Simulation summary

Formula; Symmetry; Functional; Result
NiTeSe5; P1; r²SCAN+rVV10; "density ρ 5.23 g/cc; ΔE vs. competing phases 43 meV atom⁻¹; cohesive energy of the solid 3.10 eV/atom"
Fe4CoPd3Al8; I4/mmm; r²SCAN+rVV10; "density ρ 6.60 g/cc; ΔE vs. competing phases 34 meV atom⁻¹; cohesive energy of the solid 4.74 eV/atom; D(EF) 0.26 per eV per atom"
Tl2RaGeTe4; P-421c; DFT-r2SCAN; "density ρ 6.87 g/cc; ΔE vs. competing phases 4 meV atom⁻¹; cohesive energy of the solid 3.02 eV/atom"
Cr2Mn3H5; P4/m; DFT-r2SCAN; "density ρ 6.43 g/cc; cohesive energy of the solid 2.84 eV/atom; D(EF) 0.32 per eV per atom"
NiFeAl2S5; P2/m; r²SCAN+rVV10; "density ρ 3.61 g/cc; ΔE vs. competing phases 28 meV atom⁻¹; cohesive energy of the solid 4.54 eV/atom"
double perovskite Ca3OsO6; -; DFT-r2SCAN; "density ρ 5.30 g/cc; ΔE vs. competing phases -56 meV atom⁻¹; cohesive energy of the solid 5.63 eV/atom"
Cu2Al2O5; C2/m; DFT-r2SCAN; "density ρ 4.88 g/cc; ΔE vs. competing phases 94 meV atom⁻¹; cohesive energy of the solid 5.33 eV/atom"
IrMoO5; P-1; r²SCAN+rVV10; "density ρ 7.91 g/cc; ΔE vs. competing phases 82 meV atom⁻¹; cohesive energy of the solid 5.51 eV/atom; D(EF) 0.25 per eV per atom"